Calculations on the YbSi(0 0 1) surface in Cmcm, orthorhombic (slab thickness = 9.6 Å) with r2SCAN+rVV10 yield a work function of 3.58 eV.
With PET-OMat-S (machine-learned potential), we obtain for the Sc₄GaN₅(1 1 0) surface in C2/m, monoclinic (slab thickness = 11.9 Å) a surface energy of 2.36 J/m2.